## InGaZnO4 (amorphous, low density, 5.24 g/cm³), Ga atom (with a share of the trapped electrons; neighbours O at 1.86, 1.88 and 1.90 Å; nearest metal In at 2.64 Å; 2.19 Å from the defect) at an O vacancy holding one H (charge -1; as H on metal; the missing O was bonded to 2 Ga and 1 Zn; nearest metals Ga at 2.0 Å, Ga at 2.2 Å, In at 2.6 Å, Zn at 2.6 Å and Ga at 3.3 Å)
LAK on r²SCAN geometries results
remark: such values missed their lab check; a learned potential made the glass; it may ionize in a larger cell; metals trap two of the electrons, and in HSE06 such forms are almost never as stable as charge +1
NQCC C_Q for Ga-71: 22.5 MHz
electric-field-gradient (EFG) asymmetry η: 0.68